First-principles data

Calculations on monoclinic B4 In1 Sb5 (Cm) with PBEsol yield a density of electronic states g(E) within roughly 0.2 eV on either side of the Fermi level of 0.136 states/eV per atom.